{"formula": "stannite Cu2ZnGeS4", "sg": "I-42m", "xc": "WC", "remark": "doubtful: it includes the strain energy of another functional's geometry", "enthalpy of formation [eV atom⁻¹]": -0.45}